DFT results

* (101) surface of α-cristobalite SiO2 with 4.9 Q³ silanols/nm², band of the antisymmetric C-H stretch of CH2 bonded to C and Zn (one mode per cell) at the reacting site after the step O-SiMe3* + ZnEt2 → O-ZnEt* + SiMe3Et (earlier: SiMe3(NMe2) binds at O-H and loses NMe2 as HNMe2), 1.6 nm² surface cell: r2SCAN+rVV10 (remark: such values missed their lab check in r2SCAN+rVV10; the product may have lower forms) harm. freq. 3032 cm⁻¹, anharmonic frequency (Morse estimate) 2899 cm⁻¹, vibrational wavenumber in the harmonic approximation with hydrogen exchanged for deuterium 2240 cm⁻¹